Simulation summary

[DFT (r2SCAN)] InAlP2 in P-4m2, Ba on In's site: number of unpaired electrons in the +1 charge state = 0.0, number of unpaired electrons in the 0 charge state = 1, number of unpaired electrons in the -1 charge state = 0.0, Ba site-projected magnetic moment inside the PAW augmentation sphere, defect charge 0 = 0.04 μ_B
[harmonic transition-state theory on optB88-vdW//rev-vdW-DF2] reaction Ni(CH2CHCH2)(Cp)* → Ni(Cp)* + CH2CHCH2* on Al/Ni-terminated NiAl(110) precovered with 12.8 Al per nm², slab area 0.94 × 10⁻¹⁴ cm² per cell (remark: the same calculation in rev-vdW-DF2 missed its lab check on clean surfaces' barriers; the surface itself rearranges; the barrier may be far too high, as the path may not begin at the reactant's lowest pose; may be too fast, as any rise to the separated fragments isn't counted): decadic logarithm of the forward rate coefficient in s⁻¹ at 200 °C = -3.0, decadic logarithm of the forward rate coefficient in s⁻¹ at 300 °C = -0.1, decadic logarithm of the forward rate coefficient in s⁻¹ at 400 °C = 1.9
[PBEsol on rescaled r²SCAN geometries] W₂N in I4₁/amd, freestanding 0.38-nm-thick (101)-oriented thin film, thickness 6 atomic layers, W outermost on both faces, cuts 0.94 Å above the N/W layer beneath (remark: not checked against measurements): energy per atom relative to the bulk crystal at 0 K = 1.366 eV atom⁻¹, effective surface energy γ_eff at 0 K (excess energy per nominal area) = 3.44 J/m^2
[harmonic transition-state theory on r²SCAN+rVV10//rev-vdW-DF2] HCHO* decomposition to HCO* + H* over Ru(0001) in the presence of coadsorbed ethylcyclopentadienyl (EtCp) at 1.9 nm⁻², slab area 1.59 × 10⁻¹⁴ cm² per cell (remark: the same calculation in rev-vdW-DF2 missed its lab check on clean surfaces' barriers; an adsorbed state may be short-lived): log10 k_b (s⁻¹ per site, unit coverages) at 300 °C = 8.8
[r²SCAN molecular dynamics] (101) face of α-cristobalite SiO₂ with 4.9 OCH₃ per square nanometre, one impact of a neutral 25 eV Ar atom, θ_i = 0°, impact parameters 2.00 Å to H (1.9 Å above the top) and 1.51 Å to H (0.6 Å above the top), T = 0 K, depth zero at the host's topmost atom and positive inward (remark: the total energy wasn't well conserved; one trajectory, not a mean): potential energy gained by the system at time 37.5 fs = 2.92 eV, potential energy gained by the system at time 44 fs = 2.85 eV, potential energy gained by the system at time 66.1 fs = 6.99 eV, potential energy gained by the system at time 93 fs = 10.66 eV, potential energy gained by the system at time 103.2 fs = 12.77 eV, potential energy gained by the system at time 171.6 fs = 8.77 eV
[r²SCAN+rVV10] H-terminated Si(100)-(2×1) (one H per dimer atom), etch step (*Si)2(*SiH)SiH + Br(g) → (*Si)2(*SiH)Si• + HBr(g) (Br• taking H), simulation box with 1.18 nm² in-plane area: Δμ_⊥ per cell (outward positive, post-step minus pre-step surface, any gas product gone) = -0.01 e Å
[rev-vdW-DF2//r²SCAN+rVV10] hydroxylated (-111) surface of monoclinic HfO₂, bearing 2.3 terminal and 2.3 bridging OH groups per square nanometre, reaction O-H* + Cu(acac)2 → O-Cu(acac)* + Hacac (first ligand exchange), slab model with a 1.31 nm² lateral cell (remark: not checked against measurements): reactant adsorption energy (negative if bound) = -1.85 eV, energy of the separated products relative to the separated reactants = -0.18 eV, reaction energy for the lowest-energy site found, between separated reactants and separated products = -0.48 eV, reaction energy from separated reactants to adsorbed products, before desorption = -0.86 eV, desorption energy of the gaseous product = 0.68 eV
[DD-RSH-CAM] ordered Mg₀.₅Zn₀.₅Se in P-4m2, point defect Er_Zn, alloy with an ordered atomic arrangement (remark: the carriers may be the host's own; this method missed its lab check; 4f levels left out): trap level E_t − E_v (−/+) = 3.60 eV, trap depth E_c − E_t (−/+) = 0.15 eV
[LAK with a full core hole on r²SCAN geometries] amorphous In-Ga-Zn oxide (In:Ga:Zn = 1:2:1), O atom (neighbours Ga at 1.94 Å (which has 5 O), Zn at 2.09 Å (4 O), In at 2.23 Å (6 O), In at 2.38 Å (6 O)), defect-free, quenched sample 7, 1 eV broadening, energy scale calibrated to ZnO's measured peak (remark: not checked against measurements; a learned potential made the glass): cross section at the 1st of 3 maxima in the O K-edge NEXAFS spectrum = 1.07 Mb, oxygen K-edge photoabsorption cross section at peak 2 of 3 = 0.73 Mb, absolute height of the 3rd of 3 oxygen K-edge absorption peaks = 0.80 Mb
[DFT (r2SCAN)] amorphous indium zinc oxide with an atomic In:Zn ratio of 1:5, In atom (bonded to 5 O at 2.09 to 2.21 Å), defect-free quenched configuration #4 (remark: such values missed their lab check, which had only other elements; a learned potential made the glass): nuclear quadrupole interaction constant C_Q(¹¹⁵In) = -153 MHz, quadrupolar asymmetry parameter η_Q = 0.49
[HSE06 on r²SCAN geometries] Cd-doped Ge (Fd-3m, 6.8×10²⁰ cm⁻³, 1.56 at.% substitutional Cd), periodic neutral impurities, r2SCAN lattice of the undoped host, spin-orbit coupling neglected, conduction band minimum taken at the L point (remark: not checked against measurements): VBM position above E_F in the charged, jellium-compensated undoped cell with the same hole count = 0.495 eV
[PBEsol on rescaled r²SCAN geometries] ZrSi₂ in Cmcm, P bound to the Si vacancy, energetically most favorable Si site (remark: not checked against measurements): log10 of the vacancy concentration per host atom required to trap 50% of the P at 100 °C = -56.6, log10 of the vacancy concentration per host atom required to trap 50% of the P at 400 °C = -31.3, log10 of the vacancy concentration per host atom required to trap 50% of the P at 800 °C = -19.6
[LAK with a full core hole on r²SCAN geometries] amorphous gallium zinc oxide with an atomic Ga:Zn ratio of 1:2, O atom (neighbours Ga at 1.83 Å (which has 4 O), Ga at 1.95 Å (5 O), Zn at 2.14 Å (4 O), Zn at 2.37 Å (5 O); 2.97 Å from the defect) at an O vacancy (charge +2; the missing O was bonded to 2 Ga and 1 Zn; nearest metals Zn at 2.8 Å, Ga at 2.9 Å, Ga at 3.0 Å, Zn at 3.0 Å and Ga at 3.3 Å), broadened by 1 eV, energy scale aligned to the experimental peak of ZnO (remark: such values missed their lab check; a learned potential made the glass; includes a lasting rearrangement of the glass): O K-edge onset energy (σ = 0.25 Mb) = 532.24 eV, O K-edge absorption centroid position in the 528–548 eV window = 538.46 eV, energy position of peak 1 of 2 in the O K-edge X-ray absorption near-edge structure = 534.6 eV, hν at the 2nd of 2 O K-edge absorption maxima = 543.8 eV
[DD-PBE0] interstitial H in amorphous In-W-O with an In/W atomic ratio of 14/1, mean over samples, Fermi level at the conduction band minimum, against ½H₂ (remark: a learned potential made the glass; the activation energy is too high, to judge by measurements on In-Ga-Zn oxides): E_f + E_m (lowest formation energy, long-range migration barrier), q = +1 = 0.12 eV
[HSE06 (partly with r²SCAN force constants) + T-matrix and Boltzmann transport] hexagonal GaN, point defect Pb_Ga, -1 charge state, 1 × 10²⁰ defects per cm³, at 300 K within the relaxation time approximation, excluding scattering by free carriers (remark: the same calculation in r2SCAN missed its lab check on dopants that give free carriers; the defect's scattering is probably a little low): frequency below which phonons contribute 50% of κ_L = 3.2 THz, MFP below which phonons contribute 50% of the lattice thermal conductivity = 100 nm
[DD-RSH-CAM] A-La₂O₃, point defect Ir_La (remark: this charge state isn't settled): closest iridium–oxygen distance, charge state +2 = 1.90 Å, Ir dopant offset from the lattice site at q = +2 = 0.27 Å, closest iridium–oxygen distance, charge state +1 = 1.87 Å, Ir dopant offset from the lattice site at q = +1 = 1.00 Å, closest iridium–oxygen distance, charge state 0 = 1.88 Å, Ir dopant offset from the lattice site at q = 0 = 1.09 Å